According to DFT (PBEsol), Ba3Au4In2 in #12 (-0.8% uniaxial strain parallel to [010]) has an electronic DOS in a window of about ±0.2 eV centered on the Fermi energy of 0.665 states/eV per atom, a ΔE vs. the undeformed cell of 0.150 meV atom⁻¹ and a σ_uniaxial (tensile > 0) of -0.237 GPa.
At the r2SCAN+D3(BJ) level, C4H6Cl10Si4 in #2 (under an applied pressure of 2 GPa) shows a directional harmonic mean hole mass ⟨1/m_h*⟩⁻¹ of 1.766 m_0.
According to r2SCAN+rVV10, MnC18N5H16O4 in #2 (+4.5% uniaxial strain parallel to [001]) has a magnetic moment of 0.09 μB/atom.
At the SOGGA11 level, Mg3BN3 in #123 (remark: doubtful: the gap is so narrow that the bands may be crossed or inverted) shows a calculated minimum direct band gap of 0.283 eV.
At the PBEsol+D3 level, C2H6S2 in #19 (sheared by +1.5% between the [100] and [010] axes) shows a directional harmonic mean hole mass ⟨1/m_h*⟩⁻¹ of 3.772 m_0.
At the r2SCAN meta-GGA level, Sb2B2P3As in #156 shows a ΔH_f of 0.05 eV/atom.
According to r2SCAN meta-GGA, Ni2AlIn in Pmma has a unit cell dimension a of 8.738 angstrom, a lattice parameter b of 4.154 angstrom, a lattice parameter c of 10.20 angstrom, a calculated density of 6.976 g/cm³, an average nearest-neighbor distance of 2.469 angstrom and a shortest bond length from Al to its first coordination sphere of 2.397 angstrom.
According to optB88-vdW, Ba2NiO2F2 in #139 has a magnetic moment of 0.16 μB/atom.